DFT results

formula	system	theory	remark	O K-edge onset energy (σ = 0.25 Mb) [eV]	O K-edge XAS centroid (528–548 eV) [eV]	O K-edge XAS peak position (1st of 2 peaks) [eV]	position of the 2nd of 2 oxygen K-edge absorption peaks [eV]
amorphous InGaZnO4	O atom (neighbours Ga at 1.85 Å (which has 4 O), Zn at 2.07 Å (5 O), Zn at 2.12 Å (5 O), In at 2.18 Å (6 O)), defect-free, quenched sample 6, 1 eV broadening, energy scale calibrated to ZnO's measured peak	LAK with a full core hole on r2SCAN geometries	such values missed their lab check; a learned potential made the glass	532.57	538.39	534.5	538.7